DFT results

At the LDA level, L10 TaIr shows a lowest optical phonon at the zone centre (negative if imaginary) of 130.2 cm⁻¹.

According to LDA, K2InH5 (space group P4/mmm, #123) (remark: without LO-TO splitting) has a highest zone-center phonon of 1501 cm⁻¹.

According to r²SCAN, CdZn4Se4Te (space group Cm, #8) (remark: doubtful: it includes the strain energy of another functional's geometry) has a formation energy of -0.76 eV per atom.

According to HSE, NbZn2Al3 (space group P4/mmm, #123) has a calculated band gap of 0.00 eV.

According to optB88-vdW, PtAl4Ge (space group P4/mmm, #123) has a volume of 18.4 Å³ per atom.

According to PET-MAD-S 1.6+D3(BJ) (machine-learned potential), B6AsP3Sb2 (space group P1, #1) has a lowest optical phonon at the zone centre (negative if imaginary) of 124.9 cm⁻¹.

According to optB88-vdW, MgZnPb2Br8 (space group C2/m, #12) (-4.5% axial strain in the [010] direction) has a calculated smallest direct gap of 2.726 eV.

At the r2SCAN+D3(BJ)-ATM level, KNaMgSiS4 (space group I222) shows a mean electronic relative permittivity of 4.019 and a long-wavelength refractive index (mean over directions) of 2.005.

According to HSE, TaVTi4Ga2 (space group I4/mmm, #139) (+2% (001) biaxial strain) has a calculated band gap of 0.00 eV.

At the HSE03 level, MgHg2Zn2Se5 (space group I-4m2, #119) shows a calculated band gap of 1.19 eV.

According to GGA-PBEsol, MnTlSn (space group I4mm) has a volume of 21.6 Å³ per atom.

According to GGA-PBEsol, TeSe2 (space group P41212) has a volume of 29.4 Å³ per atom.